low-cristobalite SiO2(101) (single-silanol coverage: 4.9 nm⁻²), band of the O-H stretch of OH bonded to Si (one mode per cell) at the reacting site after the step Al-O-H* + HfCl4 → Al-O-HfCl3* + HCl (earlier: AlMe3 monomer binds at O-H and loses Me as CH4, then H2O replaces the grafted group's Me with OH, releasing CH4 (twice)), 1.6 nm² cell by PBEsol (remark: such values missed their lab check in r2SCAN+rVV10; the product may have lower forms) → harmonic wavenumber 3658 cm-1
bare monoclinic HfO2(-111), band of the Hf-Cl stretch of Cl bonded to Hf (one mode per cell) at the reacting site after the step HfCl3* → HfCl2* + Cl* (earlier: HfCl4 dissociates at its bond to Cl), 1.3 nm² cell by r2SCAN+rVV10 (remark: such values missed their lab check in r2SCAN+rVV10; the product may have lower forms; less sure, as it couples to atoms that were held) → harmonic wavenumber 390 cm-1